An ultrathin sheet of InSe (two monolayers in the same orientation, selenium above selenium) was studied in HSEsol, where its calculated band gap equals 1.9 eV.